Calculated properties

LAK on r²SCAN geometries gives a Zn atom (bonded to 4 O; 3.71 Å from the defect) at an O vacancy (charge 0; the missing O was bonded to 2 In and 1 Zn; nearest metals In at 1.6 Å, In at 1.9 Å, Zn at 3.4 Å, Zn at 3.4 Å and Zn at 3.5 Å) in amorphous InGaZnO4 of low density (5.53 g/cm³) (remark: such values missed their lab check; a learned potential made the glass; the sign means little, as η is near 1) a ⁶⁷Zn quadrupolar coupling constant C_Q of -17.3 MHz.